When RuCo2Cu (space group P4/mmm) is calculated with r2SCAN, the density of states N(E) averaged over approximately E_F ± 0.4 eV is 0.530 states/eV per atom, the near-E_F spin polarization is -22.48 % and the max. atomic spin moment m_s is 2.138 Bohr magnetons.
When Cr5Te4Se4 (space group C2/m) is calculated with r2SCAN, the density of states N(E) averaged over approximately E_F ± 0.4 eV is 0.320 states/eV per atom, the near-E_F spin polarization is 66.06 % and the max. atomic spin moment m_s is 3.190 Bohr magnetons.
When TiBr2I (space group Ama2) is calculated with rVV10, the density of states N(E) averaged over approximately E_F ± 0.4 eV is 1.031 states/eV per atom and the max. atomic spin moment m_s is 0.143 Bohr magnetons.
When Si substituting for Sb (4-fold site) in LaCuPdSb2 (space group Cmme) (1 in 12) is calculated with r2SCAN, the density of states N(E) averaged over approximately E_F ± 0.4 eV is 0.399 states/eV per atom.
We ran HISS on a neutral yttrium monovacancy in Y3O (space group P6_322) (24 atoms/cell) and found that its density of states N(E) averaged over approximately E_F ± 0.4 eV is 0.855 states/eV per atom.
When As substituting for Sn in Sc3RuCo2Sn3 (space group P-62m) (1 in 9) is calculated with PBEsol, the density of states N(E) averaged over approximately E_F ± 0.4 eV is 0.729 states/eV per atom, the near-E_F spin polarization is -7.75 %, the total spin magnetic moment of the cell is 0.739 Bohr magnetons and the max. atomic spin moment m_s is 0.238 Bohr magnetons.
When a neutral antimony monovacancy (9-fold site) in ZrSb (space group Cmcm) (36 atoms/cell) is calculated with LDA, the density of states N(E) averaged over approximately E_F ± 0.4 eV is 0.679 states/eV per atom.
We ran r2SCAN on neutral interstitial phosphorus in YRh3P (space group I4mm) (25 atoms/cell) and found that its density of states N(E) averaged over approximately E_F ± 0.4 eV is 0.470 states/eV per atom.
When ZrTi3N4 (space group Pmmm) is calculated with mBEEF, the density of states N(E) averaged over approximately E_F ± 0.4 eV is 0.406 states/eV per atom.
When Zr3Pd2Zn (space group P4mm) is calculated with r²SCAN+SOC, the density of states N(E) averaged over approximately E_F ± 0.4 eV is 0.762 states/eV per atom.
When a neutral Te-on-Se antisite in Sc6PTe3Se2 (space group C2/m) (36-atom cell) is calculated with SOGGA, the density of states N(E) averaged over approximately E_F ± 0.4 eV is 0.473 states/eV per atom.
We ran PBEsol on a neutral tungsten-on-tantalum antisite in Ta2W3C5 (space group P-6m2) (40 atoms/cell) and found that its density of states N(E) averaged over approximately E_F ± 0.4 eV is 0.397 states/eV per atom.